{"formula": "wurtzite GaN", "sg": "P63mc", "case": "Mn on Ga's site next to a vacancy of Ga, charge -3, spin 2, about Cs symmetry, nucleus: Ga with 4 N at 1.92 to 1.96 Å, 3.19 Å from the atom with the most spin, mean of 2 alike", "xc": "r²SCAN on HSE06 geometries", "remark": "may be spin-contaminated; the isotropic part lacks core polarization; in a test radical the isotropic part was over 25% off the all-electron value", "isotropic ⁶⁹Ga hyperfine coupling a [MHz]": 10.7, "axial ⁶⁹Ga hyperfine coupling b (A∥ = a + 2b) [MHz]": 0.66}